| crystal | space group | functional | result |
|---|---|---|---|
| GaPt2Ge | Pmc2_1 | r2SCAN | rigidity modulus 57 GPa; Young's modulus of elasticity 151 GPa |
| AuPt3Si(112) | P4/nmm | r2SCAN | work function 5.3 eV |